| crystal | space group | case | method | remark | result |
|---|---|---|---|---|---|
| Sn4SeTe3 | P4/mmm, tetragonal | (001) biaxial strain, ε = -3% | r²SCAN | doubtful | strain energy per atom 25.91 meV per atom |
| Ge3SiO8 | P2, monoclinic | (100) biaxial strain, ε = -0.75% | PET-OMAD-S (machine-learned potential) | - | strain energy per atom 1.574 meV per atom; average in-plane normal stress (+ tensile, − compressive) -3.768 GPa |
| Ba2SrTi3O9 | Cm | +2.25% biaxial strain in the (001) plane | GGA-PBEsol | - | strain energy per atom 5.806 meV per atom; average in-plane normal stress (+ tensile, − compressive) 3.526 GPa |
| NaSc2AuO4 | C2/m, monoclinic | ε = -2.4% along [100], all other strain components zero | MACE-MPA-0 (machine-learned potential) | - | strain energy per atom 7.036 meV per atom; uniaxial normal stress (compression negative) -6.692 GPa |
| BO2N | - | sheet, +0.5% uniaxial strain in its plane, at right angles to a shortest lattice vector | GGA-PBEsol | - | strain energy per atom 0.057 meV per atom; σ2D (uniaxial, tensile positive) 0.677 N/m |
| Ga3AlAs4 | P3m1, trigonal | +2.4% uniaxial deformation along [0001] | GGA-PBEsol | - | strain energy per atom 5.532 meV per atom; uniaxial normal stress (compression negative) 3.210 GPa |
| anatase (TiO2) | - | +1.5% [110]/[001] shear strain | PET-MAD-S 1.6 (machine-learned potential) | - | strain energy per atom 0.271 meV per atom; σ_shear 0.548 GPa |
| Sn3GeSi2N8 | Pm, monoclinic | ε = +1.5% along [010], all other strain components zero | GGA-PBE | - | strain energy per atom 2.776 meV per atom; uniaxial normal stress (compression negative) 4.443 GPa |
| HfWO4 | P21, monoclinic | +1.2% uniaxial deformation along [100] | PET-OMAD-S (machine-learned potential) | - | strain energy per atom 0.894 meV per atom; uniaxial normal stress (compression negative) 2.312 GPa |
| In2AlGaO6 | Cm, monoclinic | (001) biaxial strain, ε = +0.8% | PET-OMAD-S (machine-learned potential) | - | strain energy per atom 0.597 meV per atom; average in-plane normal stress (+ tensile, − compressive) 1.025 GPa |
| ScFeCl6 | - | atomically thin sheet, biaxial in-plane strain ε = +2% | MACE-MPA-0 (machine-learned potential) | - | strain energy per atom 3.108 meV per atom; average in-plane stress (tensile positive) 0.553 N/m |
| HgZnSeTe | R3m | -3% biaxial strain in the (10-10) plane, other dimensions held | SevenNet-l3i5 (machine-learned potential) | - | strain energy per atom 16.66 meV per atom; average in-plane normal stress (+ tensile, − compressive) -3.138 GPa |